WSSe (P3m1), P3m1 order with 33% unlike pairs / HSE06+D3 / energy relative to the P3m1 order with 13% unlike pairs: -0.493 meV/atom